Simulation summary

Ru bulk diffusion in Mo (bcc); r²SCAN (remark: this method missed its lab check); energy difference between substitutional Ru and the most stable state of Ru there: 0.00 eV; substitutional ruthenium–molybdenum vacancy pair energy relative to the most stable ruthenium state there: 2.68 eV
hydrogen-passivated Ge(100)-2×1 surface with a single H on every dimer atom, C atom (in C6H18N3Ti; bonded to 3 H and N; one of 6 alike) of the adsorbed product of the step Ge-H* + Ti(NMe2)4 → Ge-Ti(NMe2)3* + HNMe2, coverage 0.78 per nm²; HSE06 ΔSCF on r2SCAN+rVV10 geometries (remark: not checked against measurements; the product may have lower forms); C 1s BE shift, ref. C bonded to 3 H and N in gaseous Ti(NMe2)4, averaged over 8 such atoms: 0.02 eV